Computed values

Q: What does DFT (PBEsol) give for a (010)-oriented surface of VW2Si6 (Immm) (film thickness 3.9 Å)?
A: The γ_surf is 2.57 J/m².

Task: estimate the HSE06 hybrid DFT result for a (110)-oriented surface of Hf2NbAg (P4/mmm) (film thickness 7.1 Å) (remark: doubtful: it includes the strain energy of another functional's geometry).
Answer: γ_surf 1.95 J/m²

Q: What does r2SCAN meta-GGA give for a (101)-oriented surface of CaPt2GaSn (P4/nmm) (film thickness 7.9 Å)?
A: The γ_surf is 0.92 J/m².

Task: estimate the r2SCAN+SOC result for a (010)-oriented surface of Ca2PtP (Amm2) (film thickness 8.6 Å) (remark: doubtful: it includes the strain energy of another functional's geometry).
Answer: γ_surf 0.85 J/m²

Task: estimate the r2SCAN+rVV10 result for a (010)-oriented surface of SrNiF4 (Cmc2_1) (film thickness 14.3 Å) (remark: not the ground state; doubtful: it includes the strain energy of another functional's geometry).
Answer: γ_surf 0.55 J/m²

Q: What does HSE06 hybrid DFT give for a (100)-oriented surface of Mg2MnSe3 (Imm2) (film thickness 6.3 Å) (remark: not the ground state)?
A: The γ_surf is 0.50 J/m².

Q: What does r2SCAN+SOC give for a (11-20)-oriented surface of Ga4BP5 (R3m) (film thickness 5.6 Å) (remark: doubtful: it includes the strain energy of another functional's geometry)?
A: The γ_surf is 0.80 J/m².

Q: What does r2SCAN meta-GGA give for a (010)-oriented surface of CsGaCl3 (P-1) (film thickness 19.9 Å) (remark: doubtful: it includes the strain energy of another functional's geometry)?
A: The γ_surf is 0.12 J/m².

Task: estimate the DFT-LDA result for the (010) surface of TaNbCo2 (P21/m) (7.8 Å film) (remark: doubtful: it includes the strain energy of another functional's geometry).
Answer: γ_surf 2.90 J/m²

Q: What does DFT (PBEsol) give for a (001)-oriented surface of Co4GaSe8 (F-43m) (film thickness 10.0 Å)?
A: The γ_surf is 0.34 J/m².

Q: What does EAM (force field) give for a (110)-oriented surface of Ti2Ag5 (I4/mmm) (film thickness 10.2 Å)?
A: The γ_surf is 1.10 J/m².

Task: estimate the PET-OMAD-S (machine-learned potential) result for a (010)-oriented surface of Sc3AsTe2 (C2/c) (film thickness 6.0 Å).
Answer: γ_surf 1.23 J/m²